DFT results

According to r²SCAN, Sr2InZrS5 (space group Cmc21) has an electron effective mass of 0.58 m₀.

At the r²SCAN level, NaSn2(PO4)3 (space group R-3c) shows a number of electrons in occupied 5s states per Sn atom of 0.6, an occupied Sn 5s band center relative to the valence band maximum of -8.61 eV, a number of electrons in occupied 5p states per Sn atom of 0.9, an occupied Sn 5p band center relative to the valence band maximum of -5.94 eV, a number of electrons in occupied 3p states per P atom of 1.0 and an occupied P 3p band center relative to the valence band maximum of -5.21 eV.